Calculations on a Pb substitutional on Sn in fluorite-type Sn₂Pt (Fm3̄m, no. 225) (1 in 16) with OFR2 (remark: doubtful: it includes the strain energy of another functional's geometry) yield a substitution energy E_sub of 0.4 eV. Calculations on an Ag substitutional on Rh in cubic Laves phase Rh₂La (1 in 16) with HSE06 yield a substitution energy E_sub of 1.1 eV. Calculations on a Si substitutional on As (site 1 of 3) in Co₃RhLa₂As₄ (C222, no. 21) (1 in 12) with PBEsol yield a substitution energy E_sub of 0.1 eV. Calculations on an In substitutional on Pt in PtS (P4₂/mmc, no. 131) (1 in 16) with LDA (remark: doubtful: it includes the strain energy of another functional's geometry) yield a substitution energy E_sub of -0.1 eV. With HSE06, we obtain for a Br substitutional on Te (site 1 of 2) in Cu₂YLaO₂Te₂ (P4mm, no. 99) (1 in 8) (remark: doubtful: it includes the strain energy of another functional's geometry) a substitution energy E_sub of 0.8 eV. Calculations on a Cu substitutional on Mg (site 2 of 2) in Zn₃CdMg₂Te₆ (P1, no. 1) (1 in 4) with PET-OMat-S (machine-learned potential) yield a substitution energy E_sub of 1.8 eV. Calculations on a Zr substitutional on vanadium in V₂ScB₆ (P6/mmm, no. 191) (1 in 12) with HSE06 yield a substitution energy E_sub of -0.4 eV. With r2SCAN+rVV10, we obtain for a Si substitutional on As (4-fold site) in CuYAs₂ (C2/m, no. 12) (1 in 16) (remark: doubtful: the cells may differ in a second way, such as a distortion that only some of them made, so their differences needn't come from the stated change) a substitution energy E_sub of 1.2 eV. Calculations on a C substitutional on N in RhCaN (P4/mmm, no. 123) (1 in 8) with r2SCAN yield a substitution energy E_sub of 1.6 eV. With PBEsol, we obtain for Mo substituting for Ta in TiTa2W3 (P4/mmm) (1 in 8) a substitution energy E_sub of -0.1 eV. With LDA, we obtain for a Cd substitutional on Mg in GaCuLaMg (F4̄3m, no. 216) (1 in 8) (remark: doubtful: it includes the strain energy of another functional's geometry) a substitution energy E_sub of 0.1 eV. With rev-vdW-DF2, we obtain for a Nb substitutional on Te (6-fold site) in β-As₂Te₃ (1 in 21) (remark: doubtful) a substitution energy E_sub of 1.1 eV. With r2SCAN, we obtain for a Te substitutional on Se in Y₃Se₂ (P3̄m1, no. 164) (1 in 14) a substitution energy E_sub of 1.2 eV. Calculations on a Bi substitutional on Te (site 1 of 3) in Zn₃HgTe₄ (Pmn2₁, no. 31) (1 in 16) with HSE06 (remark: doubtful: it includes the strain energy of another functional's geometry) yield a substitution energy E_sub of 2.2 eV. Calculations on an As substitutional on S (site 3 of 3) in Hg₆S₅Te (C2, no. 5) (1 in 15) with r2SCAN+D3(BJ) yield a substitution energy E_sub of 1.5 eV. Calculations on Ge substituting for C in Si5C (Cmc21) (1 in 6) with SevenNet-0 (machine-learned potential) yield a substitution energy E_sub of -0.3 eV. Calculations on a C substitutional on O (next to 2 Sn) in pyrochlore Sn₂La₂O₇ (1 in 28) with HSE06 yield a substitution energy E_sub of 8.1 eV. Calculations on a P substitutional on O in anti-CdI2-type Ti₂O (1 in 9) with LDA (remark: doubtful: it includes the strain energy of another functional's geometry) yield a substitution energy E_sub of 5.4 eV. With vdW-DF-cx, we obtain for a Pb substitutional on Bi (site 3 of 4) in Bi₄ScSbTe₉ (Cm, no. 8) (1 in 12) (remark: doubtful: it includes the strain energy of another functional's geometry) a substitution energy E_sub of 0.1 eV. Calculations on a Sn substitutional on Bi in Cs₂Sr₂AsBi (P4mm, no. 99) (1 in 4) with PBEsol yield a substitution energy E_sub of 1.5 eV. Calculations on a Cd substitutional on In in SnInBr₃ (R3c, no. 161) (1 in 6) with LDA (remark: doubtful: it includes the strain energy of another functional's geometry) yield a substitution energy E_sub of 1.2 eV. With r2SCAN+SOC, we obtain for Hg substituting for Au (site 2 of 2) in SrAuAs (P-6m2) (1 in 12) (remark: doubtful: it includes the strain energy of another functional's geometry) a substitution energy E_sub of 1.0 eV. Calculations on Sn substituting for Mg in MgZr2N3 (Pnma) (1 in 8) with HSE06 (remark: doubtful: it includes the strain energy of another functional's geometry) yield a substitution energy E_sub of 4.5 eV. With PBEsol, we obtain for a Sb substitutional on P in Sc₂PAs (R3̄m, no. 166) (1 in 13) a substitution energy E_sub of 1.5 eV. Calculations on a S substitutional on Se (site 1 of 3) in alpha-As₂Se₃ (1 in 24) with rev-vdW-DF2 (remark: doubtful: it includes the strain energy of another functional's geometry) yield a substitution energy E_sub of -0.3 eV. With vdW-DF-C09, we obtain for Bi substituting for In in AuIn2 (Fm-3m) (1 in 16) (remark: doubtful: it includes the strain energy of another functional's geometry) a substitution energy E_sub of 0.5 eV. Calculations on a Ta substitutional on W in alpha-WP₂ (1 in 12) with PBEsol yield a substitution energy E_sub of -0.7 eV. With r2SCAN, we obtain for Ag substituting for Cu in Cu2HgSnTe4 (I-42m) (1 in 8) a substitution energy E_sub of 0.1 eV. With mBEEF, we obtain for a vanadium substitutional on Pt in L10 MnPt (1 in 16) (remark: doubtful: it includes the strain energy of another functional's geometry) a substitution energy E_sub of 1.8 eV. Calculations on a Ta substitutional on Nb in NbHf₂Sb (P4/mmm, no. 123) (1 in 8) with PBEsol yield a substitution energy E_sub of 0.2 eV. Calculations on Mo substituting for W (next to 6 S) in WSSe (P-6m2) (1 in 8) with PET-OMat-S+D3(BJ) (machine-learned potential) yield a substitution energy E_sub of -0.2 eV. Calculations on Zn substituting for Mg in MgCu5 (F-43m) (1 in 4) with BLYP (remark: doubtful: it includes the strain energy of another functional's geometry) yield a substitution energy E_sub of 0.8 eV.